Mg2GeSiN4 [Pc, No. 7] was studied in DFT-HSE06, where its net spin moment equals 0.0 Bohr magnetons per atom.
fluorite-type PtAl2 [Fm-3m] was studied in r2SCAN+rVV10, where its net spin moment equals 0.0 Bohr magnetons per atom.
Ca5P8 [C2/m] was studied in DFT-r2SCAN, where its net spin moment equals 0.0 Bohr magnetons per atom.
ZrTe2S [P2_1/m, No. 11] was studied in rev-vdW-DF2, where its net spin moment equals 0.0 Bohr magnetons per atom.
PbMn7O12 [Im-3] was studied in DFT-r2SCAN, where its net spin moment equals 1.4 Bohr magnetons per atom.
Within r2SCAN+rVV10, wurtz-stannite Cu2HgSiS4 is found to have a net spin moment of 0.0 Bohr magnetons per atom.
Within DFT-r2SCAN, LaPd [Cmcm, No. 63] is found to have a net spin moment of 0.0 Bohr magnetons per atom.
low-temperature La2WO6 was studied in DFT-r2SCAN, where its net spin moment equals 0.0 Bohr magnetons per atom.
Within DFT-r2SCAN, boron subarsenide (B6As) is found to have a net spin moment of 0.0 Bohr magnetons per atom.
Within r2SCAN+rVV10, Cu9Se8 [R3m] is found to have a net spin moment of 0.0 Bohr magnetons per atom.
Within DFT-r2SCAN, PrInO3 [P6_3cm, No. 185] (remark: 4f moments left out) is found to have a net spin moment of 0.0 Bohr magnetons per atom.
HfTiCu [P4/nmm, No. 129] was studied in DFT-r2SCAN, where its net spin moment equals 0.0 Bohr magnetons per atom.
Within DFT-r2SCAN, LaGaOSe2 [Pca2_1, No. 29] is found to have a net spin moment of 0.0 Bohr magnetons per atom.
Within DFT-r2SCAN, Ca2Cu2Ge3 [Cmcm, No. 63] is found to have a net spin moment of 0.0 Bohr magnetons per atom.
Sc3Ge4 [Cmcm, No. 63] was studied in DFT-r2SCAN, where its net spin moment equals 0.0 Bohr magnetons per atom.
Zn16O15Te [Cm] was studied in B3LYP, where its net spin moment equals 0.0 Bohr magnetons per atom.